a (112̄0)-oriented Co₂NiSi₆ surface (P3̄m1, #164) (7.5-Å-thick slab) was studied in PBEsol, where its γ_surf equals 1.85 J/m2. Within HSE06@PBE, a (101̄0)-oriented wurtzite MgO surface (P6₃mc, #186) (5.7-Å-thick slab) is found to have an EA of 2.42 eV. When MgO (Fm-3m) is measured, the electron affinity is 1.2 eV. Within PBEsol, a neutral vacancy on the Cd sublattice (site 1 of 5) in Cd₅HgSe₅Te (P3m1, #156) (36-atom supercell) is found to have a mean outward relaxation of the nearest neighbours around the defect of -0.418 Å and a maximum change in position of a host atom of 0.435 Å. A neutral vacancy on the Si sublattice (site 1 of 4) in ZrTiSi₄ (Amm2, #38) (30-atom supercell) was studied in revPBE, where its near-Fermi-level density of states (DOS, window half-width ≈ 0.4 eV) equals 0.303 states/eV per atom. Within PBEsol, In on the Sb site in Nb₆BiSb (Pm3̄, #200) (on 1 of 4 sublattice sites) is found to have a near-Fermi-level density of states (DOS, window half-width ≈ 0.4 eV) of 0.911 states/eV per atom. Within PBEsol, Zr on the Nb site in layered LiNbO₂ (+1% biaxial strain in the (0001) plane, 1/8 doping) (remark: doubtful) is found to have a net spin magnetic moment per cell of 0.000 μ_B and a maximum spin magnetic moment on a single atom of 0.000 μ_B. A neutral Na vacancy in NaCd3 (Fm-3m) (32-atom cell) was studied in PBE, where its mean outward relaxation of the nearest neighbours around the defect equals -0.329 Å and its maximum change in position of a host atom equals 0.329 Å. Within PBEsol, WMoN₂ (Cm, #8) is found to have a near-Fermi-level density of states (DOS, window half-width ≈ 0.4 eV) of 0.525 states/eV per atom. Within PBE, a (010)-oriented InGaPAs surface (Pm, #6) (6.1-Å-thick slab) is found to have an IP of 5.12 eV. a (001)-oriented RbSO₂F surface (P2₁/m, #11) (13.6-Å-thick slab) was studied in PET-OMat-S (machine-learned potential), where its γ_surf equals 0.07 J/m2. N on the O site (site 1 of 3) in GeSi₂O₆ (C2, #5) (2.78% N substitution) was studied in HSE06@PBE (remark: doubtful), where its theoretical largest gap near E_F equals 3.108 eV. A (10-11) film of Te (about 10 Å thick, with Se for the outermost Te) was studied in LDA, where its EA equals 4.95 eV. a (112̄0)-oriented AuYS₂ surface (P3m1, #156) (11.0-Å-thick slab) was studied in revPBE, where its EA equals 3.25 eV. Within PBEsol, the (001) surface of HfO2 (Pbca) (10.2 Å film) is found to have a theoretical bandgap energy of 3.59 eV. Experiment gives bulk HfO2 (monoclinic, P21/c) a band gap of 5.7 eV. Within PET-OMAD-S (machine-learned potential), PbGe (F-43m) is found to have a highest zone-center phonon frequency of the computed cell of 179.9 cm^-1. a (112̄0)-oriented hexagonal CdTe surface (11.5-Å-thick slab) was studied in r2SCAN, where its ⟨d_NN⟩ equals 2.798 Å, its slab thickness between the outermost nuclei equals 9.634 Å and its shortest interatomic distance d_min equals 2.760 Å.